DFT results

| formula | space group | case | functional | remark | configurational energy relative to the ordered P-62m structure containing 50% unlike pairs [meV atom⁻¹] |
|---|---|---|---|---|---|
| hexagonal CoAl6Ge2 | P-62m, No. 189 | P-62m ordered phase, 42% dissimilar pairs | MACE-MPA-0 (machine-learned potential) | doubtful: a label or description may not fit the structure that was computed | 129.0 |